Simulation summary

compound; symmetry; functional; result
Sc2Cu3Ga; Fmmm; r2SCAN; "mean Bader basin volume (Sc) 11.2 Å³; mean Bader basin volume (Cu) 17.8 Å³; mean Bader basin volume (Ga) 19.4 Å³"
FeCoCl4; P-42c, no. 112; r2SCAN+U+rVV10; "mean Bader basin volume (Co) 12.8 Å³; mean Bader basin volume (Fe) 13.4 Å³; mean Bader basin volume (Cl) 30.3 Å³"
AlNiY; Pnma, no. 62; r2SCAN; "mean Bader basin volume (Y) 15.7 Å³; mean Bader basin volume (Ni) 24.5 Å³; mean Bader basin volume (Al) 13.8 Å³"
Al5La4Br2; Cmmm, no. 65; r2SCAN; "mean Bader basin volume (La) 25.6 Å³; mean Bader basin volume (Al) 26.0 Å³; mean Bader basin volume (Br) 37.2 Å³"
Cu3Pt2Pd3; Immm, no. 71; r2SCAN; "mean Bader basin volume (Pd) 15.1 Å³; mean Bader basin volume (Pt) 16.4 Å³; mean Bader basin volume (Cu) 10.9 Å³"
Co8ZrYB2; Cmmm, no. 65; r2SCAN; "mean Bader basin volume (Y) 13.9 Å³; mean Bader basin volume (Zr) 13.5 Å³; mean Bader basin volume (Co) 12.5 Å³; mean Bader basin volume (B) 8.2 Å³"
C38H30N2O2; P-1, no. 2; r2SCAN+rVV10; "mean Bader basin volume (C) 10.7 Å³; mean Bader basin volume (H) 6.2 Å³; mean Bader basin volume (O) 14.6 Å³; mean Bader basin volume (N) 13.0 Å³"
Co2Y7Se2; Imm2, no. 44; r2SCAN; "mean Bader basin volume (Y) 20.3 Å³; mean Bader basin volume (Co) 33.8 Å³; mean Bader basin volume (Se) 32.1 Å³"